Simulation summary

wurtzite aluminum nitride (No. 186), Al-site Zn paired with Al-site Zr, charge 0, atom: N with 2 Al at 1.86 Å, 1 Zr at 2.01 Å and 1 Zn at 2.06 Å, 2.0 Å from the defect by r²SCAN => net Bader charge on N in the ground state -2.03 e, N Bader charge variation ΔQ with respect to the perfect lattice 0.38 e
NH₂/H-terminated Si(100)-(2×1) (one of each per dimer, all NH₂ on the same side of the dimer row), surface N atom (bonded to H and Si, and to Si of the adsorbate; donating an H bond to N; 0.1 Å below the adsorbate-free surface's top heavy atom) beside the adsorbed product of the step N-H* + SiH2Cl2 → N-SiH2Cl* + HCl, coverage 0.85 per nm² by r2SCAN on r2SCAN+rVV10 geometries (remark: the product may have lower forms) => net Bader charge of the nitrogen atom in the ground state -1.98 e, net Bader charge of the core-ionized nitrogen atom, core-hole charge included -1.59 e
clean Ge(100)-p(2×2) surface with asymmetric dimers, N atom (bonded to H and 2 C) of intact adsorbed pyrrole, coverage 0.78 per nm² by r2SCAN on r2SCAN+rVV10 geometries (remark: less sure, as electrons probably drifted into a level that the hole pulls down) => net Bader charge of the core-ionized nitrogen atom, core-hole charge included -1.30 e, Bader electron gain ΔN of the adsorbate in response to core ionization (overestimates the transferred charge) 0.36
hydroxylated rutile SnO2(110), with 4.7 terminal OH and 4.7 bridging OH per nm², N atom (in H3N2; bonded to H and N, and to Sn of the surface; accepting 2 H bonds from O) of the adsorbed product of the step OH* + N2H4 → NHNH2* + H2O, coverage 0.78 per nm² by r2SCAN on r2SCAN+rVV10 geometries (remark: the product may have lower forms) => net Bader charge of the nitrogen atom in the ground state -0.88 e, net Bader charge of the core-ionized nitrogen atom, core-hole charge included -0.90 e, Bader electron gain ΔN of the adsorbate in response to core ionization (overestimates the transferred charge) 0.37
bare GaN (10-10) substrate, N atom (in H3N2; bonded to H and N, and to Ga of the surface) of the adsorbed product of the step N2H4 → NHNH2* + H* (N2H4 dissociates at a bond to H), coverage 1.01 per nm² by r2SCAN on r2SCAN+rVV10 geometries (remark: the product may have lower forms) => net Bader charge of the nitrogen atom in the ground state -0.89 e, net Bader charge of the core-ionized nitrogen atom, core-hole charge included -0.84 e, Bader electron gain ΔN of the adsorbate in response to core ionization (overestimates the transferred charge) 0.35
hydroxyl-covered hexagonal La₂O₃(0001) bearing 10.0 OH groups per square nanometer, N atom (in C4H13N2OTi; bonded to 2 C and Ti; one of 2 alike) of the adsorbed product of the step O-Ti(NMe2)3* + H2O → O-Ti(NMe2)2(OH)* + HNMe2 (earlier: Ti(NMe2)4 binds at O-H and loses NMe2 as HNMe2), coverage 0.83 per nm² by r2SCAN on r2SCAN+rVV10 geometries (remark: one of several forms of this termination; the surface is metastable, as it has a lower form; the product may have lower forms) => net Bader charge of the nitrogen atom in the ground state -1.23 e
α-cristobalite SiO₂(101) slab with a surface F density of 4.9 atoms/nm², N atom (in C2H6N; bonded to 2 C, and to Si of the surface) of reacted ZrCp(NMe2)3 (split into C9H17FN2Zr (with F from the slab, with no bond to the surface) and C2H6N (on Si)), coverage 0.61 per nm² by r2SCAN on r2SCAN+rVV10 geometries (remark: other products may be lower) => net Bader charge of the nitrogen atom in the ground state -1.59 e, net Bader charge of the core-ionized nitrogen atom, core-hole charge included -1.35 e, Bader electron gain ΔN of the adsorbate in response to core ionization (overestimates the transferred charge) 0.16
TiN(111), with a full layer of NH in the places of the next N, surface N atom (bonded to 3 Ti, and to Si of the adsorbate; 0.1 Å above the adsorbate-free surface's top heavy atom) beside the adsorbed product of the step N-H* + SiH(NMe2)3 → N-SiH(NMe2)2* + HNMe2, coverage 1.08 per nm² by r2SCAN on r2SCAN+rVV10 geometries (remark: an idealized termination; the product may have lower forms) => net Bader charge of the nitrogen atom in the ground state -1.88 e, net Bader charge of the core-ionized nitrogen atom, core-hole charge included -1.54 e
W(110) with half a monolayer of O adsorbed at three-fold hollows in a (2×1) pattern, N atom (in C2H6N; bonded to 2 C, and to 2 W of the surface) of the adsorbed product of the step Ti(NMe2)4 → Ti(NMe2)3* + NMe2*, coverage 0.88 per nm² by r2SCAN on r2SCAN+rVV10 geometries (remark: the product may have lower forms) => net Bader charge of the nitrogen atom in the ground state -1.21 e, net Bader charge of the core-ionized nitrogen atom, core-hole charge included -1.18 e, Bader electron gain ΔN of the adsorbate in response to core ionization (overestimates the transferred charge) 0.55
amorphous SiO₂ sandwiched between TiN(001) electrodes with 1.7 additional O atoms/nm², N atom (bonded to 6 Ti at 2.06 to 2.19 Å; 2.0 Å from the defect's centre; 4.2 Å into the electrode from the electrode's other outer plane) at interstitial H (3.2 Å into the electrode from the electrode's outer plane) in a stack by r²SCAN (remark: one small model of the interface) => ground-state net Bader charge on the nitrogen atom -1.78 e
hydroxyl-covered (0001) face of alpha-Al₂O₃ bearing 15.3 bridged OH groups per square nanometre, N atom (in NH; bonded to H, and to O of the surface; donating an H bond to O) of reacted atomic N (turned into NH (with H from the slab, on O)), coverage 0.73 per nm² by r2SCAN on r2SCAN+rVV10 geometries (remark: other products may be lower; less sure, as electrons probably drifted into a level that the hole pulls down) => net Bader charge of the core-ionized nitrogen atom, core-hole charge included -0.47 e, local spin moment ms(N) with the core hole present 0.20 Bohr magnetons, Bader electron gain ΔN of the adsorbate in response to core ionization (overestimates the transferred charge) 0.91